Calculated properties

Calculations on RuP4 (P41212) (temperature: 300) with derived from AMSET without the carriers' screening of phonons (r2SCAN's bands fitted to HSE06's, with spin-orbit coupling), and from the phonons' Boltzmann equation (r2SCAN) yield a ZT_max (p-type, T = 600 K, κph scaled from 300 K) of 0.46.
With derived from AMSET without the carriers' screening of phonons (r2SCAN's bands fitted to HSE06's, with spin-orbit coupling), and from the phonons' Boltzmann equation (r2SCAN), we obtain for CdAsP (I212121, orthorhombic) (temperature: 300) a ZT_max (p-type, T = 600 K, κph scaled from 300 K) of 0.53.